Calculated properties

| formula | space group | case | theory | average net Bader charge of 2 carbon atoms at a distance of 2.8 Å from the defect centre [e] | average net Bader charge of 2 silicon atoms at a distance of 2.8 Å from the defect centre [e] | average net Bader charge of 2 carbon atoms at a distance of 3.2 Å from the defect centre [e] | net atomic charge from Bader analysis for one Si atom 3.3 Å from the center of the defect [e] | net atomic charge from Bader analysis for one C atom 3.7 Å from the center of the defect [e] | net atomic charge from Bader analysis for one Si atom 4.0 Å from the center of the defect [e] |
|---|---|---|---|---|---|---|---|---|---|
| 4H-SiC | P63mc | interstitial O, 4H polytype, charge 0, on the C site with 4 Si at 1.88 to 1.90 Å | r2SCAN | -2.75 | 2.71 | -2.72 | 2.72 | -2.75 | 2.77 |